Task: estimate the DFT-r2SCAN result for Sc3RhO6 [Ia-3].
Answer: bulk modulus B 191 GPa

Task: estimate the r2SCAN+U, with faces that a learned potential relaxed and DFT didn't result for Ni<sub>2</sub>Mn<sub>3</sub>O<sub>8</sub> [P6<sub>3</sub>mc].
Answer: 5 nm particle formation energy from slabs optimized with a machine learning potential rather than DFT -1.554 eV/atom